Formula	Space group	experiment	Functional	Remark	Enthalpy of formation [eV atom⁻¹]
Ba$_{3}$HfZr$_{2}$O$_{9}$	P-3m1	-	MACE-MPA-0 (machine-learned potential)	-	-3.43
Ga$_{3}$AlN$_{3}$As	Cm	-	DFT (LDA)	-	-0.64
ZrSi3Ge4	R3m	-	mBEEF	doubtful: it includes the strain energy of another functional's geometry	0.14
SrAl2Te4	I422	-	TPSS	doubtful: it includes the strain energy of another functional's geometry	-0.88
Ca$_{4}$AsSe$_{2}$Cl	I4/mmm	-	r2SCAN+D3(BJ)	-	-2.18
PbHg4Se5	Imm2	-	DFT-HSE06	-	-0.32
Mg$_{2}$Pb$_{3}$S$_{4}$Se	R3m	-	DFT-r2SCAN	-	-0.90
HfOHI	R-3m	-	HSE06+D3(BJ)	-	-1.86
LaPtBiO$_{6}$	P312	-	MACE-MPA-0 (machine-learned potential)	-	-1.69
silver aluminate	I-42d	-	DFT-r2SCAN	-	-2.10
Al5PAsSb3	Imm2	-	DFT-PBEsol	-	-0.23
NbPtSi2	P4/nmm	-	DFT-HSE06	-	-0.61
NaCuAl$_{2}$Se$_{4}$	I-4	-	PET-MAD-S 1.6+D3(BJ) (machine-learned potential)	-	-0.94
YZn3InO6	R3m	-	DFT-PBEsol	-	-1.83
GeAlSbSe	P3m1	-	RPA@r2SCAN	-	-0.42
NbPtGa	F-43m	-	DFT-PBEsol	-	-0.61
VNi5	P4/mmm	-	WC	doubtful: it includes the strain energy of another functional's geometry	-0.07
CoBiSe	Pmn2$_{1}$	-	DFT-r2SCAN	-	-0.15
RbCl	R3m	RbCl (rock-salt, Fm-3m): formation enthalpy = -430.4 kJ/mol, or -2.23 eV/atom (298 K)	RPA@r2SCAN	-	-2.22
TaNb$_{2}$Mo$_{3}$Al$_{2}$	C2	-	DFT-PBEsol	-	-0.22
Na$_{2}$TiCrTe$_{4}$	P2/m	-	MACE-MPA-0 (machine-learned potential)	-	-0.66
HfPdSn	Cmcm	-	DFT-PBEsol	-	-0.63
SrMg$_{4}$	I4/m	-	r2SCAN+rVV10	-	0.00
TaPt$_{5}$	C2/m	-	DFT-r2SCAN	-	-0.56